Calculated properties

According to DFT (PBE), CsMgI3 (cesium magnesium iodide) (space group P6_3/mmc) has a directionally averaged hole effective mass (harmonic mean) of 1.086 m0.